{"formula": "monoclinic Ca3PdZn8", "sg": "C2/m, monoclinic", "case": "sodium substitutional on calcium (Na(Ca)) (16-fold site), on 1 of 9 sublattice sites", "xc": "rev-vdW-DF2", "remark": "doubtful: it includes the strain energy of another functional's geometry", "substitution energy E_sub [eV]": 0.79}
{"formula": "monoclinic CoPt3Cu8Al2", "sg": "Pm, monoclinic", "xc": "HSE06", "calculated bandgap [eV]": 0.00}
{"formula": "La5ZrZn6Sn6", "sg": "P-31m", "case": "middle pair", "xc": "r²SCAN+SOC", "remark": "doubtful: it includes the strain energy of another functional's geometry", "defect–defect interaction energy (negative if attractive) [eV]": -0.312}
{"formula": "CuZnCr4S8", "sg": "F222", "case": "neutral S interstitial, 28-atom cell, from the pure elements", "xc": "SevenNet-l3i5 (machine-learned potential)", "formation enthalpy [eV]": 1.96}